Computed values

When interstitial O (charge -2; 1.4 Å into the amorphous SiO2 from the interface; nearest its centre are O at 0.0 Å, Si at 1.6 Å and Hf at 2.0 Å) in a stack of HfO2 on SiO2 (both amorphous) is calculated with PBEsol on HSE06 geometries (remark: atoms' shifts narrowly missed their lab check; one small model of the interface; includes a wider rearrangement of the stack; a lower structure may be missing), the defect-induced O 1s core-level binding energy shift (initial-state approximation, mean of 2 atoms at 3.5 Å from the defect centre) is -0.25 eV, the initial-state Hf 4f BE with the defect minus that without it, for one atom 3.8 Å from the defect center is -0.31 eV and the initial-state Si 2p BE with the defect minus that without it, for one atom 4.0 Å from the defect center is -0.49 eV.